Computed values

Task: estimate the hybrid DFT (HSE06) result for N on a lattice site in diamond cubic silicon (charge 0, spin 1/2, about C3v symmetry, nucleus: Si with 4 Si at 2.35 to 2.36 Å, 5.83 Å from the atom with the most spin, mean of 3 alike).
Answer: Voronoi spin population of the atom 0.018 electrons, s-orbital spin population in the atom's PAW sphere 0.002 electrons and spin-up minus spin-down p occupation in the atom's PAW sphere 0.006 electrons